PBEsol gives W_6 on ML 1T-PtSe2 (no reaction with the surface) (remark: the same calculation in r2SCAN+rVV10 missed its lab check; a larger cell may hold a lower, longer shape; rests on an intact structure that is metastable against reacting with the surface; the flat form isn't level) an energy of the heaped or upright form less the flat-lying form of -3.43 eV.
r2SCAN+rVV10 predicts that reconstructed hydroxylated hexagonal La2O3(0001) with OH groups after adsorption of 5.0 HF/nm² (surface area of 1.20 nm² per cell) (remark: a rebuilt layer, which a real surface needn't reach) has a number of broken back bonds in the cell of 13.
r2SCAN predicts that an O atom (bonded to 1 In, 1 Ga and 1 Zn; 3.31 Å from the defect) at an O vacancy holding one H (charge +1; as H on metal; the missing O was bonded to 2 In and 1 Ga; nearest metals Ga at 1.7 Å, In at 2.2 Å, In at 2.3 Å, Zn at 2.7 Å and Zn at 3.5 Å) in amorphous oxide with a metal composition of In:Ga:Zn = 4:2:3 (remark: such values missed their lab check; a learned potential made the glass) has a quadrupole coupling C_Q of ¹⁷O of 6.22 MHz and a field-gradient asymmetry η of 0.19.
r2SCAN gives Cr interstitial at the 90° Shockley partial dislocation in Si [Fd-3m, No. 227] (Burgers vector 1/6⟨112⟩, line along ⟨110⟩, glide plane (111), core structure: glide set, with the single-period reconstruction, one defect per 15.4 Å of line) (remark: this method missed its lab check; the clean core has a lower form, which was corrected for) a binding energy to the dislocation (positive if they attract, Fermi level 0.08 eV above the valence band) of 0.37 eV and a binding energy to the dislocation (positive if they attract, Fermi level 0.59 eV above the valence band) of 0.55 eV.